Calculated properties

At the HSE12s level, the (11-20) face of hexagonal Nb4AlC2As (space group No. 187) (4.8 Å thin film) shows a work function of 3.90 eV.

According to r²SCAN, a slab cut parallel to the (10-10) plane of PrCd2 (thickness ≈ 9 Å) has a work function of 4.17 eV.

According to HSE03, the (10-10) face of hexagonal CaNi2 (space group No. 194) (8.6 Å thin film) has a work function of 2.82 eV.

At the LDA level, a slab cut parallel to the (110) plane of Nb4W3Mo4 (roughly 9 angstroms thick, using the ordered phase's crystallographic axes, outermost tungsten atoms replaced by cobalt) (remark: doubtful) shows a work function of 4.00 eV.

According to r2SCAN+SOC, the (001) face of cubic MoPd12 (space group No. 204) (3.7 Å thin film) has a work function of 4.68 eV.

At the GGA-PBEsol level, the (11-20) surface of CaRu2O6 (space group P-31m) (7.8 Å film) shows a work function of 5.05 eV.

At the r²SCAN level, the (100) face of orthorhombic Ba3Pd2Ga2 (space group No. 71) (10.9 Å thin film) shows a work function of 2.53 eV.

According to r²SCAN, the (001) face of orthorhombic Rh5In6 (space group No. 71) (6.8 Å thin film) has a work function of 4.49 eV.

At the HSE03 level, the (10-10) face of hexagonal ScCo2 (space group No. 194) (4.1 Å thin film) shows a work function of 3.02 eV.

At the r2SCAN+SOC level, the (100) face of tetragonal Mg2Ru2Sn (space group No. 127) (6.6 Å thin film) shows a work function of 3.89 eV.

At the TASK level, the (100) surface of TaNb2Al9 (space group C2/m) (4.3 Å film) shows a work function of 4.00 eV.

According to vdW-DF-C09, a slab cut parallel to the (001) plane of Ti2Co7 (about 12 Å thick, with iridium in place of the outermost cobalt) has a work function of 5.06 eV.

According to HSEsol, the (100) surface of W5Mo4 (space group I4/mmm) (14.1 Å film) has a work function of 4.05 eV.

At the GGA-PBEsol level, the (001) face of orthorhombic FePd5Cu6 (space group No. 71) (17.2 Å thin film) shows a work function of 4.99 eV.

At the GGA-PBEsol level, the (100) face of tetragonal BaMg2AgSi (space group No. 107) (6.8 Å thin film) shows a work function of 3.46 eV.

At the r²SCAN level, the (100) face of tetragonal In4GeS3 (space group No. 139) (13.9 Å thin film) shows a work function of 4.13 eV.